First-principles data

## interstitial H near the interface of amorphous HfO2 on amorphous SiO2, 4.0 Å into the amorphous SiO2 from interface 2, bonded to 1 O at charge +1, bonded to 1 Si at charge -1
HSE results
remark: one site in one model; includes a wider rearrangement of the stack; its depth differs with its charge; this method missed its lab check; includes rebonding
mass-weighted displacement ΔQ between the charge states (+1/-1): 22.7 amu^½ Å

## monoclinic hafnium oxide (space group No. 14), Re at the Hf position (ReHf), total spin moment of 3 μB in the 0 charge state and 2 μB in the -1 charge state
DD-r²SCAN results
mass-weighted displacement ΔQ between the charge states (0/-1): 1.52 amu^½ Å
largest displacement of an atom between the charge states (0/-1): 0.14 Å

## α-quartz SiO2 (space group P3221), Sn on Si's site next to a vacancy of O, net spin 0 μB at charge 0 and 1 μB at charge -1
DD-r²SCAN results
mass-weighted displacement ΔQ between the charge states (0/-1): 5.90 amu^½ Å
largest displacement of an atom between the charge states (0/-1): 0.54 Å

## silicon (Si), H–Pt complex (H_i–Pt_Si), total spin moment of 1 μB in the 0 charge state and 0 μB in the -1 charge state
HISS results
remark: the spin is unsure
mass-weighted displacement ΔQ between the charge states (0/-1): 2.87 amu^½ Å
largest displacement of an atom between the charge states (0/-1): 0.26 Å

## gallium arsenide (GaAs), Pt at the Ga position (PtGa), total spin moment of 1 μB in the 0 charge state and 0 μB in the -1 charge state
HSE results
remark: the spin is unsure
mass-weighted displacement ΔQ between the charge states (0/-1): 3.99 amu^½ Å
largest displacement of an atom between the charge states (0/-1): 0.18 Å

## β-Si3N4 (space group P63/m), P on Si's site next to interstitial H, net spin 1 μB at charge -1 and 0 μB at charge -2
DD-r²SCAN results
remark: it has rearranged away from the named sites; one charge is never the lowest (negative U)
mass-weighted displacement ΔQ between the charge states (-1/-2): 2.09 amu^½ Å
largest displacement of an atom between the charge states (-1/-2): 0.25 Å

## 4H-silicon carbide (space group No. 186), W interstitial defect (W_i), total spin moment of 0 μB in the +2 charge state and 1 μB in the +1 charge state
DD-r²SCAN results
mass-weighted displacement ΔQ between the charge states (+2/+1): 2.45 amu^½ Å
largest displacement of an atom between the charge states (+2/+1): 0.29 Å

## an O vacancy near the interface of SiO2 on Si(111), 3.8 Å into the amorphous SiO2 from interface 2, at a site bonded to 2 Si
HSE results
remark: one site in one model; one charge is only metastable; this method missed its lab check; includes rebonding
mass-weighted displacement ΔQ between the charge states (+1/0): 13.0 amu^½ Å

## gallium nitride (GaN), Rh interstitial defect (Rh_i), total spin moment of 0 μB in the +3 charge state and 1 μB in the +2 charge state
HSE results
mass-weighted displacement ΔQ between the charge states (+3/+2): 2.18 amu^½ Å
largest displacement of an atom between the charge states (+3/+2): 0.18 Å

## alpha-alumina (space group No. 167), Au interstitial defect (Au_i), total spin moment of 1 μB in the +2 charge state and 0 μB in the +1 charge state
DD-r²SCAN results
remark: the same atoms are lower as another defect; it has rearranged away from the named sites
mass-weighted displacement ΔQ between the charge states (+2/+1): 5.97 amu^½ Å
largest displacement of an atom between the charge states (+2/+1): 0.40 Å

## HZO (HfZrO4) (space group No. 7), Ga at the Hf position (GaHf), total spin moment of 0 μB in the -1 charge state and 1 μB in the -2 charge state
DD-r²SCAN results
remark: one charge is never the lowest (negative U)
mass-weighted displacement ΔQ between the charge states (-1/-2): 3.65 amu^½ Å
largest displacement of an atom between the charge states (-1/-2): 0.50 Å

## zinc-blende SiGe (space group No. 216), Ge self-interstitial (Ge_i), ordered alloy, total magnetic moment 1 μB for q = +1 and 0 μB for q = 0, metastable configuration for q = +1
HISS results
remark: one charge is never the lowest (negative U); the same atoms are lower as another defect
mass-weighted displacement ΔQ between the charge states (+1/0): 4.88 amu^½ Å
largest displacement of an atom between the charge states (+1/0): 0.63 Å

## sinoite (disilicon dinitride oxide), Si vacancy defect (VSi), N↑ − N↓ equivalent to 0 μB at q = -2 and 1 μB at q = -3, higher-lying local minimum at q = -2
r²SCAN results
mass-weighted displacement ΔQ between the charge states (-2/-3): 6.24 amu^½ Å
largest displacement of an atom between the charge states (-2/-3): 0.73 Å

## β-Ga2O3 (space group C2/m), vacancy of O next to a vacancy of O, on the O site with 3 Ga neighbours at a mean 1.91 Å and the O site with 3 Ga neighbours at a mean 1.87 Å, net spin 1 μB at charge +3 and 0 μB at charge +2, in a metastable form at charge +3
r²SCAN results
remark: one charge is never the lowest (negative U); the pair isn't bound at some charges; one charge would lose its carrier to a band
mass-weighted displacement ΔQ between the charge states (+3/+2): 4.28 amu^½ Å
largest displacement of an atom between the charge states (+3/+2): 0.33 Å

## V_O near an interface of Hf0.5Zr0.5O2/SiO2/Si(001), 0.9 Å into the amorphous Hf0.5Zr0.5O2 from interface 3, the second interface of SiO2 with Hf0.5Zr0.5O2, at a site bonded to 1 Si + 2 Zr
HSE results
remark: one site in one model; the glass itself may hold the carrier; includes a wider rearrangement of the stack; not converged with the cell's size; a lower structure may be missing; this method missed its lab check; includes rebonding
mass-weighted displacement ΔQ between the charge states (+2/0): 21.8 amu^½ Å

## wurtzite ZnO (space group P63mc), Mn on Zn's site, net spin 3 μB at charge +2 and 4 μB at charge +1
DD-r²SCAN results
mass-weighted displacement ΔQ between the charge states (+2/+1): 2.03 amu^½ Å
largest displacement of an atom between the charge states (+2/+1): 0.20 Å